Simulation summary

According to DFT (PBEsol), a Ta–vacancy defect pair (Ta_Ir–Vac_Ir) in fcc Ir (in the lowest-energy configuration along its migration path) (remark: a rival form or path lies close; this method missed its lab check) has a relaxation volume of -2.5 Å^3. At the r²SCAN+rVV10//rev-vdW-DF2 level, the reaction NH* + O* → OH* + N* on N-terminated ε-TaN(10-11) (remark: the same calculation in rev-vdW-DF2 missed its lab check; a much lower path may exist) shows an E_act vs. separately adsorbed reactants of 2.16 eV. At the PBEsol + defect scattering theory level, off-center B on Pt's site in PtSi [Pnma] (remark: not checked against measurements; the crystal distorts easily, so it may depend on the cell; a host atom left its site as it relaxed) shows a direction-averaged residual resistivity per atomic percent in the dilute limit of 49.7 μΩ cm per at.%, a specific residual resistivity along the a axis (dilute limit) of 47.8 μΩ cm per at.%, a dilute-limit defect resistivity per at.% for current along b of 43.1 μΩ cm per at.% and a c-axis residual resistivity per atomic percent in the dilute limit of 58.1 μΩ cm per at.%. According to hybrid DFT (HSE06), a B–P defect pair (B_Si–P_Si) in beta-Si3N4 (charge +1, spin 1/2, about C1 symmetry, nucleus: Si with 4 N at 1.72 to 1.77 Å, 3.25 Å from the atom with the most spin) has a net unpaired spin inside the atomic Voronoi polyhedron of -0.001 electrons, a spin-up minus spin-down s occupation in the atom's PAW sphere of -0.001 electrons, a site-projected net spin of p character (PAW sphere) of -0.001 electrons and a d-projected spin magnetization within the atom's PAW sphere of 0.001 electrons. According to B3LYP-D4/C-PCM, the second transition state in the aqueous cleavage of the Si-O bond of Si(SiH3)3-OH (a cluster model of silicon) by HF2⁻ (3 further explicit waters, etchant at 1 mol/L, associative path; at this point: Si-O breaks and H transfer) has a Si–O distance to the leaving group of 2.008 angstrom and an abs(ν_imag) of 79 cm-1. At the scalar-relativistic LDA level, the arsenic–krypton neutral-atom pair in isolation (lowest-energy state found, with respect to the isolated atoms) (remark: not checked against measurements) shows an E_int at R = 0.3 Å of 7685.6 eV, an E_int at R = 0.35 Å of 5154.6 eV, an E_int at R = 0.4 Å of 3602.2 eV, an E_int at R = 0.45 Å of 2566.6 eV, an E_int at R = 0.5 Å of 1881.7 eV and an E_int at R = 0.6 Å of 1071.4 eV. According to DFT (PBEsol), diffusion of the Si self-interstitial along the (112)[1-10] symmetric tilt grain boundary in C11b WSi2 (remark: not checked against measurements) has a segregation energy of the defect from the WSi2 lattice interior (negative = trapped at the boundary) of -4.97 eV. According to transition-state theory on rev-vdW-DF2//r²SCAN+rVV10, the reaction [C2H3O2]* + Ru(dmbd)(CO)3 → [C2H3O2]Ru(dmbd)(CO)2* + CO (Ru(dmbd)(CO)3 = tricarbonyl(2,3-dimethylbutadiene)ruthenium) at a full inhibitor layer of acetic acid (bound by AcOH → C2H3O2* + ½ H2; 6.7 per nm²) on Cu(111) (clean surface) (at a gas pressure of 10 Pa, in a 1.48 nm² simulation cell) (remark: not checked against measurements; an unconfirmed saddle; with estimated vibrations) has an Arrhenius Ea of the reaction from the adsorbed state at 250 °C of 1.97 eV, a log10 k_fwd (k_fwd in s⁻¹, adsorbed reactant) at 250 °C of -7.9, a lg(k_rev/s⁻¹), T = 250 °C of 8.9 and a decadic logarithm of the reaction probability per incident molecule at 250 °C of -23.9. According to DFT (PBEsol), the 180° domain wall parallel to (11-20) in ZnO (wurtzite, P6_3mc) (armchair inversion domain wall, biaxial strain of +2% normal to the polar axis) (remark: not checked against measurements) has a γDW of 160.5 mJ/m², a Peierls energy barrier for one-step translation of the whole domain wall of 98.4 mJ/m² and a polarization change across the domain wall of 153.9 μC/cm². At the LAK on r²SCAN geometries level, a Zn atom (bonded to 4 O; 3.66 Å from the defect) at interstitial H (charge -1; as H on metal; nearest metals Ga at 1.8 Å, Zn at 1.8 Å, Zn at 2.0 Å, Ga at 2.7 Å and In at 3.5 Å) in amorphous InGaZnO4 quenched at 270 K/ps (remark: such values missed their lab check; a learned potential made the glass; usually not the lowest form at this charge) shows an electric quadrupole interaction constant C_Q(⁶⁷Zn) of 19.0 MHz. According to PBEsol on HSE06 geometries, interstitial vanadium (V, which isn't a vacancy) in diamond cubic Si [Fd-3m] (charge +1, spin 2, about D2d symmetry, nucleus: Si with 4 Si at 2.35 to 2.41 Å and 1 V at 2.74 Å, 2.74 Å from the atom with the most spin, mean of 4 alike) (remark: the ground state is unsure; not a gapped ground state in this method; the isotropic part lacks core polarization) has an isotropic part of the ²⁹Si hyperfine tensor of 0.95 MHz and a ²⁹Si anisotropic HFCC A_aniso (A∥ = A_iso + 2A_aniso) of -2.29 MHz. According to hybrid DFT (HSE06), hexagonal WC [P-6m2] (r2SCAN structure) has an average carrier speed at the Fermi level of 6.74 ×10⁵ m/s. At the rev-vdW-DF2//r²SCAN+rVV10 level, the reaction O-H* + HfCp(NMe2)3 → O-Hf(C5H5)(NMe2)2* + HNMe2 (HfCp(NMe2)3 = (cyclopentadienyl)tris(dimethylamido)hafnium) on methyl-functionalized amorphous SiO2 (model of SiOCH) with 2.8 Si-CH3/nm² and 1.4 OH/nm² (in-plane cell area 1.45 nm²) (remark: not checked against measurements; one patch of a glass that a learned potential made; the slab may have a lower form) shows an adsorbed-product state energy with respect to the isolated reactants of -1.89 eV, a net reaction energy with reactants and products at infinite separation of -1.42 eV and a byproduct desorption energy, E_des of 0.47 eV. At the ωB97M-V/SMD//B3LYP-D4 with no outer waters level, [PtCl3(OH)]²⁻ dissolved in water (square planar, S = 0) shows a smallest WBI between Pt and a bonded Cl atom of 0.43, a greatest Wiberg index W(Pt–Cl) of 0.45 and a Pt–OH Wiberg bond index of 0.45. At the DFT (PBEsol) level, vacancy-compensated La-doped Pca2₁ HfO2, La on 6.25% of cation sites and vacancies on 1.56% of O sites (ε_biax = -1%, (111) film, one Hf30La2O63 SQS, monodomain, axes: 1 long, 3 along P (P = 0 in fluorite)) (remark: not checked against measurements) shows a clamped-film piezoelectric coefficient d33,f along the film normal of -3.84 pm/V. According to r²SCAN-D4/SMD//B3LYP-D4 with no outer waters, [Bi(H2O)8]^3+ + NH2OH <=> [Bi(NH2OH)(H2O)7]^3+ + H2O (aqueous) (ligand, in any protonation state: hydroxylamine) (remark: the same calculation in ωB97M-V/SMD missed its lab check; the method's mean absolute error on like measurements is 8.8 log units) has a log10 K_assoc at T = 25 °C of 4.1. According to r²SCAN+rVV10, antipolar orthorhombic Pbca ZrO2 with a lanthanum cation fraction of 12.5% and a compensating oxygen-vacancy concentration of 3.12% of O sites (σ = 0, single SQS configuration, Zr28La4O62) has an average QTAIM atomic charge of La of 2.15 e, an average QTAIM atomic charge of Zr of 2.68 e and an average QTAIM atomic charge of O of -1.35 e. According to PBE0-D3(BJ)//ωB97X-D3(BJ), gas-phase NH3 activation by Mo(C6H6)(CO)2 through oxidative addition to yield MoH(C6H6)(NH2)(CO)2 (remark: the same calculation in ωB97M-V missed its lab check on activation energies) has an activation enthalpy at 298 K relative to the separated reactants on the singlet surface of 29.1 kJ/mol. According to LAK on r²SCAN geometries, an O atom (bonded to 4 In and 1 Zn; to 3 In and 1 Zn without the defect; 1.66 Å from the defect) at an O vacancy (charge +2; the missing O was bonded to 2 In and 1 Zn; nearest metals In at 2.1 Å, Zn at 2.2 Å, In at 2.3 Å, Zn at 2.9 Å and In at 2.9 Å) in amorphous indium zinc oxide with an atomic In:Zn ratio of 1:1 (remark: such values missed their lab check; a learned potential made the glass) has a NQCC C_Q for ¹⁷O of -1.66 MHz. According to ωB97M-V/SMD//B3LYP-D4, the second transition state in the aqueous cleavage of the Si-O bond of Si(OSi(OH)3)2F-OSi(OH)3 (a cluster model of SiO2) by HF (3 further explicit waters, etchant at 1 mol/L, associative path; at this point: H transfer) has a Wiberg bond order (WBO) of the silicon–oxygen bond to the leaving group of 0.40, an intrinsic atomic orbital partial charge on the central silicon atom of 1.99 e and an IAO partial charge of the leaving oxygen atom of -0.92 e. At the rev-vdW-DF2 level, RuHF4 adsorbed on Al-terminated RuAl(100) (remark: this method missed its lab check) shows a formation energy with Ru(s), HF(g) and H2(g) as reference states of -4.27 eV. At the RPBE//rev-vdW-DF2 level, H loss from HN(CH3)2* to give N(CH3)2* and H* on the Si-terminated (210) facet of HfSi (axis convention b < c < a) shows an activation barrier relative to the adsorbed reactant of 1.15 eV and a saddle-point energy with respect to the gaseous reactant of 0.36 eV. According to r²SCAN + T-matrix and Boltzmann transport, a Nb dopant on a Ge site in zinc-blende Ge0.5Si0.5 [F-43m] (ordered structure, charge state -1, 2 unpaired electrons, free-carrier scattering neglected, defect concentration 1 × 10²⁰ cm⁻³) (remark: this method missed its lab check on dopants that give free carriers; leaves out scattering by the defect's spin or reorientation; the real, disordered material conducts heat much less well) has a κ_lat at 300 K with the defects modeled as pure mass disorder of 112 W/m-K and a lattice thermal conductivity at 300 K with defect scattering from force-constant changes only of 51.5 W/m-K. According to harmonic transition-state theory on rev-vdW-DF2, the reaction MoOF4* + BH2* → MoOF3* + BH2F* on Mo(110) (remark: this method missed its lab check on barriers) has a log10 of the forward rate constant in site⁻¹ s⁻¹ at 200 °C and unit coverages of 3.2, a log10 of the forward rate constant in site⁻¹ s⁻¹ at 300 °C and unit coverages of 4.9, a log10 of the forward rate constant in site⁻¹ s⁻¹ at 400 °C and unit coverages of 6.1 and a base-10 logarithm of the per-site reverse rate constant in s⁻¹ at 300 °C and unit coverages of 2.3.